Simulation summary

At the evGW0@PBEsol level, perovskite potassium trifluorozincate [Pm$\bar{3}$m] ((001)-plane biaxial strain: +3%, cell clamped out of plane) shows a calculated minimum direct band gap of 9.312 eV.
At the r2SCAN0 level, ZnSiN$_{2}$ (zinc silicon nitride) [I$\bar{4}$2d] shows a calculated minimum direct band gap of 5.832 eV.